Crystal	Case	Method	Remark	Result
silicon dangling bond with two N neighbors and one O neighbor, near the interface between Si(001) and Si2N2O	3.4 Å into the amorphous Si2N2O from interface 2, total charge 0, reaction: Si-H + HF → Si-F + H2	HISS	one path at one site in one model; not checked against measurements	energy of the activated complex (ref. charge-neutral passivated site alone and free HF) 1.90 eV; final-state energy relative to the isolated neutral passivated site and gas-phase HF -0.54 eV; E(separated products) − E(separated reactants) -0.81 eV
Si dangling bond backed by two O and one Si near the SiO2/Si(001) interface (model 2)	0.9 Å into the amorphous SiO2 from interface 1, total charge 0, reaction: Si-H + HF → Si-F + H2	r2SCAN+rVV10	one path at one site in one model; not checked against measurements	energy of the activated complex (ref. charge-neutral passivated site alone and free HF) 0.94 eV; final-state energy relative to the isolated neutral passivated site and gas-phase HF -1.64 eV; E(separated products) − E(separated reactants) -1.52 eV
a Ga dangling bond (backed by three N) near the interface of Si3N4 on the polar faces of GaN	0.6 Å into the GaN from interface 1, the Ga face, (0001), of GaN against Si3N4, total charge 0, reaction: among the atoms of Ga-H + HF, a step that breaks Ga-H, Ga-F, Si-F and N-H and forms Ga-F and H-H	hybrid DFT (HSE06)	one path at one site in one model; a more direct path may be much lower; not checked against measurements	energy of the activated complex (ref. charge-neutral passivated site alone and free HF) 0.99 eV
C dangling bond on a top-layer C_Si antisite back-bonded to three C atoms near the polar-face SiO2/4H-SiC interface (model 4)	0.9 Å into the 4H-SiC from interface 1, the Si face, (0001), of 4H-SiC against SiO2, total charge 0, reaction: C-H + HF → C-F + H2	DFT (r2SCAN)	one path at one site in one model; an end point may not be fully relaxed; more than one step, with one saddle converged; a lower spin state wasn't relaxed; not checked against measurements	energy of the activated complex (ref. charge-neutral passivated site alone and free HF) 4.05 eV